Computed values

Formula, Symmetry, System, Method, Remark, Result
CaAu2GaAl, -, "(100) film, about 8 Å thick, with Zn for the outermost Al", DFT (PBEsol), -, calculated band-gap energy 0.0 eV
Ag2F8PdSn (110), "P-1, no. 2", 11.2 Å film, vdW-DF2, -, calculated band-gap energy 1.0 eV
Al3As2GaP2, "P-1, no. 2", -, r2SCAN+D4, -, CBM effective mass 0.26 mₑ
Al4In3N8Sc, "C2, no. 5", "neutral vacant In site (site 1 of 2), 32-atom cell", r2SCAN+D3(BJ)-ATM, "doubtful: the cell, or its vacuum, may be too small for this result", calculated largest spacing between adjacent energy levels near the Fermi level 0.979 eV; calculated HOMO-LUMO energy gap ΔEHL 0.906 eV